Calculated properties

H2O2Zn (#164), atomically thin sheet, 3-layer stack
functional: PBEsol+D3(BJ)+U
conduction band minimum below the vacuum level: 1.30 eV

BiSb3Se6, Cd atom occupying a Sb lattice site (site 1 of 3) in a sheet, 1 of 6 replaced
functional: TPSS
remark: doubtful
E_vac − EF: 5.58 eV

Pb5Se2Te3 (#12)
functional: r²SCAN
calculated direct band gap: 0.723 eV

Pt4Si4TiZr3 (#6), neutral Si antisite on the Pt site (site 1 of 4), 24-atom host supercell
functional: GGA-PBEsol
electronic density of states near the Fermi level (within about 0.4 eV): 0.430 states/eV per atom

wurtzite BP (#186)
functional: GGA-PBEsol
unit-cell parameter a: 3.180 Å
unit-cell parameter c: 5.275 Å
ρ: 3.004 g/cc
mean nearest-neighbour (NN) spacing: 1.952 Å
shortest interatomic distance: 1.952 Å
measured: BP (zincblende, F-43m): density 2.94 g/cm³

Pb2SSe (11-20) surface (#166), 4.3 Å thick layer
functional: GGA-PBE
ionisation energy: 4.82 eV

MgSiO3 (C2/m), Ag substituting for Mg, 1 in 6
functional: GGA-PBE
unit-cell parameter a: 10.93 Å
lattice constant b: 2.825 Å
unit-cell parameter c: 6.472 Å
⟨dNN⟩ (dopant site, 6-fold coordination): 2.267 Å
relative change in volume per atom: 2.980 %

Al7As6Ga2P3 (#8)
functional: PBE+D3
remark: doubtful: it includes the strain energy of another functional's geometry
ΔE_mix vs. P3m1 Ga3PAs2 and P3m1 Al3PAs2: 3.863 meV/atom

Hf3Se8Zr (#12), neutral Hf monovacancy (site 2 of 2), 24-atom cell, chemical potentials of the pure elements
functional: PET-OMat-S+D3(BJ) (machine-learned potential)
formation enthalpy: 7.07 eV

PbSSeSn (11-20) surface (#156), 6.2 Å thick layer
functional: GGA-PBEsol
γ_surf: 0.40 J/m^2

HfSe2, P atom occupying a Se lattice site in a sheet, with 7.14% phosphorus and -0.8% equibiaxial strain in the sheet plane
functional: HSE
remark: doubtful: the cells may be in different spin or electronic states, so their differences needn't come from the stated change
calculated width of the largest electronic gap close to EF: 0.933 eV

Co4MoSi4V3 (#215)
functional: GGA-PBE
remark: doubtful
electronic density of states near the Fermi level (within about 0.4 eV): 0.431 states/eV per atom

GaAl5As6 (Pmm2)
functional: GGA-PBE
average ε∞: 10.26
mean long-wavelength refractive index: 3.203

perovskite LaO3Sc
functional: GGA-PBE
remark: doubtful: it includes the strain energy of another functional's geometry
formation energy from the elements: -3.58 eV/atom

GeSSe (#156), N atom occupying a S lattice site, 1 of 9 replaced
functional: optB88-vdW
remark: doubtful: it includes the strain energy of another functional's geometry
substitution energy: 2.40 eV

Te2GeO6 (P21/c), (010) surface, 10.3 Å film
functional: HSE06@PBE
calculated energy gap: 3.97 eV

Co3MgO4 (100) surface (#12), 9.5 Å thick layer
functional: PET-OMat-S (machine-learned potential)
remark: not the ground state
γ_surf: 1.69 J/m^2

LiCa2Mg (Fm-3m), (110) surface, 8.4 Å film
functional: GGA-PBE
γ_surf: 0.51 J/m^2

AlInO3 (#148), N atom occupying an O lattice site, 1 of 24 replaced
functional: GGA-PBEsol
cell spin magnetic moment: 0.999 μ_B
maximum local spin moment: 0.494 μ_B

molybdomenite (O3PbSe)
functional: HSE06@PBE
calculated direct band gap: 3.946 eV
measured: band gap 3.17 eV

BN (110) surface (#216), 19.1 Å thick layer
functional: HSE06@PBE
calculated energy gap: 4.01 eV
measured: bulk BN (cubic, F-43m): band gap 6.4 eV

As3Mg2PSi2 (#5)
functional: GGA-PBEsol
mean separation ⟨d⟩ between phosphorus and its 2 closest neighbors: 2.257 Å
mean separation ⟨d⟩ between arsenic and its 2 closest neighbors: 2.353 Å

AlNiRuTi (110) surface (#99), 4.3 Å thick layer
functional: r²SCAN
E_vac − EF: 4.60 eV

RuFe2Ni (P4/mmm), (110) surface, 8.4 Å film
functional: AM05
E_vac − EF: 4.56 eV

Al3As3InSb (#8)
functional: SevenNet-l3i5+D3(BJ) (machine-learned potential)
arithmetic mean of the Voigt and Reuss shear moduli: 24.64 GPa
Hill-averaged Young's modulus: 65.24 GPa
Γ-point frequency of the computational cell's topmost phonon branch: 352.0 cm⁻¹
Voigt-Reuss-Hill Poisson ratio ν_VRH: 0.324
Vickers hardness (empirical model): 3.721 GPa
isotropic aggregate VP: 4.658 km s⁻¹

4Ha-NbSe2, atomically thin sheet, 1-layer-thick film
functional: PBE+D3(BJ)
remark: doubtful: differences from other cells or methods may come from unequal k-meshes, smearings or other settings
energy of cleavage: 0.61 J/m^2

In2SSe, Sb atom occupying a Se lattice site in a sheet, with 11.1% antimony and -1.2% equibiaxial strain in the sheet plane
functional: HSEsol
remark: doubtful
ionisation energy: 5.94 eV

HV2 (#141), neutral H monovacancy, V-rich limit, 24-atom supercell
functional: GGA-PBE
remark: doubtful: it includes the strain energy of another functional's geometry
formation enthalpy: 0.15 eV

CoFe (10-10) surface (#166), 5.7 Å thick layer
functional: GGA-PBEsol
remark: doubtful
electronic density of states near the Fermi level (within about 0.2 eV): 1.084 states/eV per atom

alpha-O5V2 (010) surface (#59), 11.7 Å thick layer
functional: HSE
ionisation energy: 7.60 eV

InN6ScY4 (#8)
functional: GGA-PBEsol
remark: doubtful: it includes the strain energy of another functional's geometry
ΔE_mix vs. C2/m Sc5InN6 and C2/m Y5InN6: 27.36 meV/atom

GeO4Ti (#65)
functional: MACE-MPA-0 (machine-learned potential)
volume per atom: 10.2 Å³ per atom